Computed values

With GGA-PBEsol, we obtain for HfScCu (P4/nmm, tetragonal) (remark: doubtful) a Drude plasma energy (along c) of 2.781 eV. Calculations on Sb3InSe2S2Te2 (Cm, monoclinic) with rVV10 yield an energy of formation of -0.30 eV/atom. With optB86b-vdW, we obtain for LuScIn2 (P4/mmm, tetragonal) a density of states within about 0.4 eV of the Fermi level of 0.826 states/eV per atom. With r2SCAN+rVV10, we obtain for Cu2CdTiS4 (I-42m) a theoretical smallest direct gap of 1.038 eV. With GGA-PBEsol, we obtain for Ca2ZnNAs (P2_1/m, monoclinic) a volume of 19.1 Å³/atom. Calculations on Sr3HgF8 (Pm-3m) with DFT-LDA yield a bulk modulus of 93 GPa. With r²SCAN, we obtain for TaZrCrMo3 (R3m, rhombohedral) (using the HfZrCrMo3 cell parameters) a theoretical band gap of 0.00 eV. With GGA-PBEsol, we obtain for Li2CdSiS2Te2 (Fmm2, orthorhombic) an elastic Debye temperature of 215.7 K. With LAK, we obtain for Sn5GeSiC3 (Cm, monoclinic) a theoretical band gap of 0.00 eV. Calculations on MgZn3Se4 (P3m1) with GGA-PBEsol (remark: doubtful) yield a lattice thermal conductivity along the c axis at 300 K of 9.322 W/(m K). Calculations on ordered Zr0.5Ti0.5PtSi (P-4m2, tetragonal) (biaxial ε∥ = -1.6%, (100) plane) with GGA-PBEsol yield a lowest optical phonon at the zone centre (negative if imaginary) of 103.7 cm⁻¹. Calculations on La2Ag3NiAl2 (P3m1) with PET-OMat-S (machine-learned potential) yield a lowest optical phonon at the zone centre (negative if imaginary) of 60.33 cm⁻¹. Calculations on Cu3Au2Sn (C2/m, monoclinic) with PET-OMAD-S (machine-learned potential) yield an energy of formation of -0.03 eV/atom. Calculations on La5LiS8 (I-4) with B1WC yield a theoretical smallest direct gap of 2.842 eV. Calculations on Mo4Ag (I4/m, tetragonal) with GGA-PBEsol yield an elastic constant C44 of 84.13 GPa, a Drude plasma energy (mean over directions) of 4.630 eV, a Drude plasma energy (in the basal plane) of 4.418 eV, a Drude plasma energy (along c) of 5.026 eV, a resistivity times mean free path, ρλ (mean over directions) of 9.573 10⁻¹⁶ Ω m² and a resistivity times mean free path, ρλ (in the basal plane) of 10.57 10⁻¹⁶ Ω m². With HSE12, we obtain for Pb7S2Se2Te3 (R-3m, rhombohedral) a theoretical band gap of 1.06 eV.